First-principles data

We ran r2SCAN+U on MnFeO2 [I-42d] and found that its modulus of rigidity is 17 GPa and its E-modulus is 48 GPa.
We ran r2SCAN+rVV10 on ZrN [P6_3/mmc] and found that its modulus of rigidity is 161 GPa and its E-modulus is 403 GPa. Experimentally, ZrN (cubic, Fm-3m) has a Young's modulus of 500 GPa. Experimentally, ZrN (rock salt, Fm-3m) has a shear modulus of 153 GPa (average shear modulus).
When Tm2Mo2O7 [I41/a] is calculated with r2SCAN+U, the modulus of rigidity is 97 GPa and the E-modulus is 250 GPa.
When LaZnAl3 [I4mm] is calculated with r2SCAN meta-GGA, the modulus of rigidity is 52 GPa and the E-modulus is 128 GPa.
We ran r2SCAN meta-GGA on Ca5Fe2N4 [P4/ncc] and found that its modulus of rigidity is 37 GPa and its E-modulus is 93 GPa.
We ran r2SCAN+rVV10 on Ho3AsSeS [P6_3mc] and found that its modulus of rigidity is 55 GPa and its E-modulus is 139 GPa.
When ZnPtO3 [R3c] is calculated with r2SCAN meta-GGA, the modulus of rigidity is 85 GPa and the E-modulus is 225 GPa.
We ran r2SCAN+rVV10 on Pd5As2Se8 [C2/c] and found that its modulus of rigidity is 25 GPa and its E-modulus is 64 GPa.
We ran r2SCAN meta-GGA on Zr5Al3N [P6_3/mcm] and found that its modulus of rigidity is 77 GPa and its E-modulus is 189 GPa.
When NiS [P4_2/mmc] (spin-restricted) is calculated with r2SCAN meta-GGA, the modulus of rigidity is 27.8 GPa and the E-modulus is 77.3 GPa.
When BeIn2Te4 [I-4] is calculated with r2SCAN meta-GGA, the modulus of rigidity is 19 GPa and the E-modulus is 47 GPa.
We ran r2SCAN meta-GGA on Ir3Bi2SeS [R3m] and found that its modulus of rigidity is 41 GPa and its E-modulus is 107 GPa.
We ran r2SCAN+rVV10 on In4C6Te5 [R3m] and found that its modulus of rigidity is 22 GPa and its E-modulus is 58 GPa.
We ran r2SCAN meta-GGA on NiAlSi [P4_2/mmc] and found that its modulus of rigidity is 79 GPa and its E-modulus is 202 GPa.
We ran r2SCAN+rVV10 on Sn3Te2Se [Pnma] and found that its modulus of rigidity is 16 GPa and its E-modulus is 39 GPa.
We ran r2SCAN meta-GGA on MoTc6N [R-3] and found that its modulus of rigidity is 138 GPa and its E-modulus is 362 GPa.
We ran r2SCAN+rVV10 on Be2ClF7 [Cc] and found that its modulus of rigidity is 8 GPa and its E-modulus is 20 GPa.
When Li3AgPb2Te4 [P3m1] is calculated with r2SCAN+rVV10, the modulus of rigidity is 19 GPa and the E-modulus is 50 GPa.
We ran r2SCAN+rVV10 on Cs2BaPbCl6 [P2_1/c] and found that its modulus of rigidity is 6 GPa and its E-modulus is 17 GPa.
When CaYPd6B [F-43m] is calculated with r2SCAN meta-GGA, the modulus of rigidity is 41.1 GPa and the E-modulus is 112 GPa.
We ran DFT (PBEsol) on ScTiN2 [R-3m] and found that its modulus of rigidity is 193 GPa and its E-modulus is 463 GPa.
We ran r2SCAN meta-GGA on FeNiB2 [Pmc2_1] and found that its modulus of rigidity is 146 GPa and its E-modulus is 367 GPa.
When Mg7Ti9N16 [R-3m] is calculated with r2SCAN meta-GGA, the modulus of rigidity is 181 GPa and the E-modulus is 430 GPa.
When K10Sn(PO4)4 [P1] is calculated with r2SCAN+rVV10, the modulus of rigidity is 11 GPa and the E-modulus is 29 GPa.